Simulation summary

We ran VASP and PySCF (embedded CASSCF) on Rb2LiGaF6:Cr³⁺ under a pressure of 7 GPa and found that its ²E energy is 2.439 eV, its ⁴T_2 vertical excitation energy is 1.856 eV, its E_Stokes(⁴T_2) is 0.324 eV and its hν_em is 1.532 eV.

When germanium grown at 900 °C with gallium and tin doping concentrations of 10^19.5 and 10^20 cm⁻³ is calculated with our DFT code (r2SCAN) (remark: an upper limit), the log₁₀ of the concentration of compensating charges in cm⁻³ is 12.

We ran r2SCAN on CaPdSi3 (110) (space group I4mm) and found that its WF is 4.10 eV.

We ran r2SCAN+rVV10 on Ba2ZnBi2 (space group Ibam) and found that its enthalpy of formation is -0.94 eV per atom.

We ran r2SCAN on Ac2SbO2 (space group Cmce) and found that its density is 7.78 g/cc, its energy relative to competing phases is -54 meV atom⁻¹ and its cohesive energy (E_coh) is 5.98 eV per atom.

When MgO: MgO with 2 B, 1 C and 1 O added, and 2 Mg removed, in charge state +1, structure 8bc9db is calculated with r2SCAN, the total energy change from the initial state is -0.83 eV.

We ran r2SCAN on model 401387 of the Si(001) surface with 1 missing Si and an extra 1 C, 2 F and 1 H and found that its total energy change from the initial state is -8.22 eV.

We ran PBE on Li5Pt2 (space group Cmmm) and found that its magnetization M is 0.00 μB per atom.

When ScIrSn (space group P-62m) is calculated with r2SCAN, the magnetization M is 0.00 μB per atom.

When Sc2Zr3Pt2Al (space group Cmcm) is calculated with a learned potential, which relaxed it where DFT didn't, the V (MLIP-relaxed) is 19.83 Å3/atom, the formation energy after relaxation with a machine-learned potential only is -0.714 eV per atom and the ML-potential energy above competing phases at the potential's own optimised structure is 100 meV atom⁻¹.

When Sc2TcCo (space group Fm-3m) is calculated with r2SCAN, the V/N is 16.4 Å3/atom.

When C-doped Al16Ga30B2N48 under −1.05% strain is calculated with HSE (32% exact exchange), the energy relative to the unstrained binaries is 92 meV per cation.

We ran HSE06 on Tl2TiO3 (space group Cmc2_1) and found that its calculated smallest valence-to-conduction band separation at the same k-point is 3.25 eV.

We ran r2SCAN on SiC: 4H-SiC with 3 C removed, structure a7c128 and found that its total energy change from the initial state is -0.55 eV.

When ThAs (space group Fm-3m) is calculated with PBE, the magnetization M is 0.00 μB per atom.

When Sr2TaSbO6 (space group R3) is calculated with HSE06, the calculated smallest valence-to-conduction band separation at the same k-point is 4.42 eV.

When VW (100) (space group P4/nmm) is calculated with PBE, the WF is 4.02 eV.

We ran r2SCAN+rVV10 on Ca3NPo (space group Pm-3m) (remark: the magnetic order is undecided) and found that its magnetization M is 0.05 μB per atom.

We ran our DFT code (PBE-D4) on Mg-MOF-74 with Ni substituted at 2 of the six metal sites and Cl on the linker rings and found that its −ΔE_ads(PH3) is 104 kJ mol⁻¹, its density is 1.27 g/cc, its Di is 9.37 Å and its maximum diameter of a sphere that can diffuse through is 7.9 Å.

We ran VASP (PBE) on Si(111) terminated with 2/3 ML SH and 1/3 ML SiH3 and found that its grafting energy (ΔE_graft) is -0.147 eV per site.

When PbBiO2I (space group I4mm) is calculated with rev-vdW-DF2, the density is 8.48 g/cc and the energy relative to competing phases is 13 meV atom⁻¹.

When Li2CaGeO4 (space group I-42m) is calculated with HSE06, the calculated band gap Eg is 6.18 eV.

We ran r2SCAN on ZrGeSi (space group Cmcm) (no spin) and found that its cohesive energy (E_coh) is 5.39 eV per atom and its density of states at the Fermi energy is 0.201 per eV per atom.

We ran r2SCAN on Pt3Ga2Al4 (space group P4/mbm) and found that its enthalpy of formation is -0.83 eV per atom.